Calculated properties

We ran PBEsol ΔSCF on r2SCAN+rVV10 geometries on a C atom (bonded to H, 2 C and Ru; one of 2 alike) of intact adsorbed RuCp2 on bare Mo(110) slab (coverage 0.89 per nm²) (remark: not checked against measurements; partly dissociated, with a bond stretched by over 18%) and found that its C 1s core-level shift (CLS) referenced to C with one H, 2 C and one Ru as neighbors in the free ruthenocene molecule, with the adsorbate-free substrate's work function added is -1.19 eV.

We ran binary-encounter-Bethe (BEB) theory on Hartree-Fock orbitals with an ωB97M-V threshold on gaseous MoOS2 (name: oxodisulfidomolybdenum) (remark: not checked against measurements; Hartree-Fock's electronic state may differ from DFT's) and found that its maximum total ionisation cross section by electron impact is 12.6 Å² and its E(σ_max) for electron-impact ionization is 68 eV.

When As on O's site in Si2ON2 (space group Cmc21) (with the pure elements as reservoirs) is calculated with r2SCAN with HSE06 band edges (remark: not converged with the cell's size; not checked against measurements), the midgap formation energy is 7.28 eV and the equilibrium charge state for a mid-gap Fermi level is -1 e.

We ran RPBE on rescaled r2SCAN geometries on a suspended 0.76 nm diameter [110]-oriented nanowire of Cu (space group Fm-3m) (10 atoms per repeat) and found that its DOS at EF is 0.351 states/(eV atom).

When the gas-phase reaction Ni(vtms)(CO)3 → Ni(CO)3 + SiMe3(vinyl) (vtms: vinyltrimethylsilane) is calculated with a collision-limit estimate on CCSD(T)//PBE0-D3(BJ) (remark: not checked against measurements), the log10(k∞,max/s⁻¹) at 200 °C is 8.3, the log10(k∞,max/s⁻¹) at 300 °C is 10.2 and the log10(k∞,max/s⁻¹) at 400 °C is 11.6.

We ran rev-vdW-DF2 on Ni interstitial within a freestanding 2H-MoSe2 monolayer (remark: the same atoms are lower as another defect; not checked against measurements) and found that its uncharged-defect formation energy (μ_Ni from bulk fcc Ni) is 2.26 eV.

When an O atom (bonded to 3 In; 3.11 Å from the defect) (the lower in coupling of 2 such) at an O vacancy holding one H (charge -1; as H on metal; the missing O was bonded to 1 In, 1 Ga and 1 Zn; nearest metals In at 1.5 Å, Ga at 1.6 Å, Ga at 2.6 Å, Ga at 3.5 Å and Ga at 3.6 Å) in amorphous-phase InGaZnO4 is calculated with HSE06 on r2SCAN geometries (remark: such values missed their lab check; a learned potential made the glass; the structure isn't a minimum in HSE06; metals trap two of the electrons, and in HSE06 such forms are almost never as stable as charge +1), the C_Q (e²qQ/h) of ¹⁷O is 5.18 MHz.

We ran scalar-relativistic r2SCAN on an isolated system of one neutral technetium atom and one neutral antimony atom (lowest electronic state found, head-on collision, by centre-of-mass energy) (remark: not checked against measurements; r2SCAN's free Tc atom has a configuration that isn't the lowest in CCSD(T)) and found that its distance of closest approach at 1 eV is 1.980 Å, its distance of closest approach at 3 eV is 1.895 Å, its distance of closest approach at 10 eV is 1.725 Å, its distance of closest approach at 30 eV is 1.507 Å and its distance of closest approach at 100 eV is 1.221 Å.

We ran ωB97M-V//ωB97X-D3(BJ) on the gas-phase reaction Ru(C2H5)Cp(CO)2 + Si(NH2)4 → Ru(NH2)Cp(CO)2 + Si(NH2)3(CH2CH3) (second reactant: a molecular model of an amino group; surface modeled: silicon nitride) (remark: not checked against measurements; another of the model's groups binds in the highest saddle, which may lie too low; part of the path wasn't followed, so the barrier may be higher) and found that its H(TS) − H(separated reactants) at 298 K on the singlet (S = 0) surface is 217.1 kJ mol⁻¹.

When a C atom (in C5H5Ru; bonded to H, 2 C and Ru; one of 5 alike) of the adsorbed product of the step RuCp2 → Ru(C5H5)* + C5H5* on bare Pt(111) slab (coverage 0.94 per nm²) is calculated with PBEsol ΔSCF on r2SCAN+rVV10 geometries (remark: its lab check passed, but had no case like this; the program warned about the relaxation's electronic state; the product may have lower forms), the binding energy of the C 1s photoemission line (zero at the Fermi level, calibrated using one measured line) is 284.49 eV.

When NF3 on the siloxane-terminated α-quartz SiO2(0001) surface (coverage 0.70 per nm², intact) is calculated with r2SCAN+rVV10 (remark: not checked against measurements), the energy of adsorption, negative when adsorption is favorable is -0.20 eV.

We ran r2SCAN on r2SCAN+rVV10 geometries on a C atom (in C6H18N3Sn; bonded to 3 H and N; C-N 1.47 Å; one of 5 alike) of reacted Sn(NMe2)4 (split into C6H18N3Sn (on Ru) and C2H6N (on Ru)) on Ru(0001) slab with an ordered (2×2) overlayer of O adatoms in threefold hcp positions (¼ monolayer) (coverage 0.99 per nm²) (remark: other products may be lower) and found that its ground-state Bader charge of C is 0.27 e, its Bader charge on C in the core-hole state, including the charge of the hole is -0.81 e, its Bader electrons gained by the adsorbate upon core-hole creation (overestimates the charge transfer) is 0.57 and its spread of the C 1s initial-state shifts across like atoms (highest minus lowest) is 0.26 eV.

When a vacancy on the silicon sublattice (V_Si) in Si1 Ta2 (space group I4/mcm) is calculated with r2SCAN + dilute-defect thermodynamics with r2SCAN vibrations (remark: this method missed its lab check on diffusion in compounds), the lg cd at thermal equilibrium, 400 °C, stoichiometric material, cd per lattice site is -18.9, the log10 of the equilibrium defect concentration per lattice site at 400 °C with 0.2 at.% excess Si is -29.7 and the log10 of the equilibrium defect concentration per lattice site at 400 °C with 0.2 at.% excess Ta is -4.0.

When the Sn–O bond-breaking reaction of the SnO2 model cluster Sn(OH)3-OSn(OH)3 with HO2⁻ (O–O bond retained) in water (3 further explicit waters, etchant at 1 mol/L, a path on which the metal first binds the new group) is calculated with ωB97M-V/SMD//B3LYP-D4 (remark: this method missed its lab check; includes the metal's uptake of water; the metal may hold too few waters; forms with a further bridge, which can be much lower, were left out), the relative electronic energy of the product complex (separated reactants set to zero) is -176.9 kJ mol⁻¹.

We ran a collision-limit estimate on r2SCAN-D4//PBE0-D3(BJ) on the gas-phase reaction NiCl → Ni + Cl (remark: not checked against measurements; a ground state's spin is unsure) and found that its log10(k∞,max/s⁻¹) at 200 °C is -25.9, its log10(k∞,max/s⁻¹) at 300 °C is -18.8 and its log10(k∞,max/s⁻¹) at 400 °C is -13.7.

We ran r2SCAN+rVV10 on octafluorocyclobutane adsorbed on bare Si(100), with buckled dimers (p(2×2)) (coverage 0.85 per nm², reacted: split into C4F6 (unbound) and 2 × F (on Si), 2 C-F bonds opened) (remark: this method missed its lab check; other products may be lower) and found that its ΔE_ads, reactive, from the gas phase (exothermic < 0) is -4.39 eV.

When an In atom (bonded to 6 O at 2.12 to 2.24 Å) in amorphous In-Ga oxide (In:Ga = 2:1) (defect-free, quenched sample 2) is calculated with r2SCAN with semicore states (remark: such values missed their lab check, which had only other elements; a learned potential made the glass; the sign means little, as η is near 1), the ¹¹⁵In NMR quadrupolar coupling parameter C_Q is 155 MHz.

When the gas-phase reaction BiH2(iBu) → BiH3 + Me2C=CH2 is calculated with transition-state theory on PBE0-D3(BJ) (remark: not checked against measurements; a lower saddle may have been missed), the common logarithm of the unimolecular rate coefficient in the high-pressure limit (s⁻¹), 200 °C is -9.5, the common logarithm of the unimolecular rate coefficient in the high-pressure limit (s⁻¹), 300 °C is -5.4 and the common logarithm of the unimolecular rate coefficient in the high-pressure limit (s⁻¹), 400 °C is -2.6.

We ran rev-vdW-DF2 on BH2 adsorbed on the Ir(111) surface precovered with 21.3 × 10^14 B atoms/cm² (1.03 nm² cell) (remark: the search may have missed a lower arrangement of the layer) and found that its shortest boron-boron bond from adsorbate to surface is 1.73 Å and its intra-adsorbate B–H bond length is 1.21 Å.

When 4-atom Ag nucleus on a substrate-free MoS2 monolayer with one S vacancy for every 16 top S sites (unreacted with the surface) is calculated with HSE06+D3(BJ)//r2SCAN+rVV10 (remark: the same calculation in r2SCAN+rVV10 missed its lab check; the flat form isn't level), the energy of the heaped or upright form less the flat-lying form is -0.52 eV.

When scission of surface-bound Co(CO)4 into surface-bound Co(CO)3 and CO on Co(0001) is calculated with RPBE//rev-vdW-DF2 (remark: a ligand is bound by another atom than usual; it probably has a faster way to split; further bonds break past the saddle), the activation energy from the adsorbed reactant is 0.06 eV.

When the etch reaction AlF3(s) + 3 HNMe2(g) → Al(NMe2)3(g) + 3 HF(g) of crystalline AlF3 (space group R-3c) is calculated with ωB97M-V//r2SCAN+rVV10 (remark: only r2SCAN+rVV10 has a lab check's verdict), the overall reaction energy per removed atom is 6.34 eV.

When the reaction 1/2 [RhCl(PF3)2]2(g) + 1/4 CH3OH(g) → Rh(s) + 2 PF3(g) + 1/4 CO(g) + HCl(g) is calculated with ωB97M(2) with measured sublimation enthalpies (remark: the same calculation in ωB97M-V missed its lab check), the 298 K reaction enthalpy is 1.33 eV.

When La,Gd-codoped polar orthorhombic (Pca2_1) ZrO2 with La on 6.25% and Gd on 6.25% of the cation sites and compensating vacancies on 3.12% of the O sites (stress-free, one quasi-random Zr28La2Gd2O62 cell) is calculated with DFT-PBEsol (remark: not checked against measurements; the polar phase is strongly distorted; uncertain, as one strain is very soft), the arithmetic mean of the Voigt and Reuss bulk moduli is 184 GPa and the polycrystalline shear modulus in the Hill approximation is 67 GPa.